DFT results

1. reaction Ru(Cp)* → Ru(cyclo[CCHCHCHCH])* + H* on Ru(0001): harmonic transition-state theory on RPBE//rev-vdW-DF2 log10 k_fwd (s⁻¹) at 200 °C -0.1, log10 k_fwd (s⁻¹) at 300 °C 2.0, log10 k_fwd (s⁻¹) at 400 °C 3.5, log10 of the reverse reaction rate per site in s⁻¹ at unit coverages and 300 °C 6.9
2. amorphous In-Zn mixed oxide with a molar In-to-Zn ratio of 1:1, O atom (bonded to 2 In and 2 Zn; 2.94 Å from the defect) at interstitial H (charge -1; as a hydroxyl; nearest metals Zn at 2.7 Å, In at 2.7 Å, In at 2.8 Å, Zn at 2.8 Å and In at 3.0 Å): LAK on r2SCAN geometries (remark: such values missed their lab check; a learned potential made the glass; it may ionize in a larger cell; metals trap two of the electrons, and in HSE06 such forms are almost never as stable as charge +1; includes a lasting rearrangement of the glass) ¹⁷O C_Q -2.88 MHz
3. Mo substituting for one Co atom at a depth of 3.0 Å in Co/Si-terminated CoSi(100): BEEF-vdW on rescaled rev-vdW-DF2 geometries (remark: the same calculation in rev-vdW-DF2 missed its lab check on pure metals) solute segregation energy (zero at the corresponding site 4.3 Å deep, negative where this site is more stable) -0.21 eV
4. amorphous InGaZnO4 (cooled at 3 K/ps), O atom (bonded to 1 Ga and 3 Zn; 3.05 Å from the defect) at an O vacancy holding two H (charge 0; as two H on metals; the missing O was bonded to 2 In, 1 Ga and 1 Zn; nearest metals Ga at 1.7 Å, Zn at 2.0 Å, In at 2.2 Å, In at 2.6 Å and Zn at 3.3 Å): r²SCAN (remark: not checked against measurements; a learned potential made the glass; with the core hole its sign may differ) initial-state chemical shift of the O 1s binding energy from its mean in the defect-free film 0.29 eV, ΔEB(O 1s, initial state) with respect to the same site in the defect-free cell 0.11 eV
5. MoSi2(110) surface step C2H5(a) → CH3CH(a) + H(a) (tetragonal phase, Mo/Si-terminated): RPBE//rev-vdW-DF2 (remark: not checked against measurements) energy of reaction with all species adsorbed separately 0.10 eV
6. amorphous In-Ga-Zn oxide (In:Ga:Zn = 5:1:3), O atom (neighbours Ga at 1.90 Å (which has 5 O), Zn at 2.00 Å (4 O), In at 2.22 Å (5 O), In at 2.30 Å (5 O)), defect-free, quenched sample 3, 1 eV broadening, energy scale calibrated to ZnO's measured peak: r2SCAN with half a core hole (remark: not checked against measurements; a learned potential made the glass) oxygen K-edge photoabsorption cross section at peak 1 of 2 1.21 Mb, O K-edge absorption cross section at the 2nd of 2 peaks 1.06 Mb
7. zinc-blende AlP (F-43m, No. 216), substitutional iron on the aluminum site (Fe_Al), Δμi = 0 for all elements, relative to the elemental phases: HSE06 (remark: a hybrid suits this metal reservoir poorly; not checked against measurements) formation energy with the Fermi level at midgap 1.76 eV, ground-state defect charge for EF − EV = Eg/2 0.00 e, defect formation energy at the valence band maximum (q = 0) 1.76 eV, defect formation energy at the valence band maximum (q = -1) 2.94 eV
8. PH3⁺ + W(CO)2 + 2e⁻ fragmentation channel of gas-phase W(CO)2(PH3) under electron impact: ωB97M-V//ωB97X-D3(BJ) (remark: not checked against measurements) thermochemical reaction threshold ΔE(0 K) 11.69 eV